According to OrbMol (a learned potential, on PBE0 structures), molecular F3Si-OSiH3 has a dissociation energy of the Si–O bond of 6.170 eV and a reaction energy with an F atom of -0.641 eV.
According to CCSD(T) at the basis limit, molecular H2(H3C)Si-OSi(OH)3 has a dissociation energy of the Si–O bond of 5.949 eV and a reaction energy with an F atom of -0.763 eV.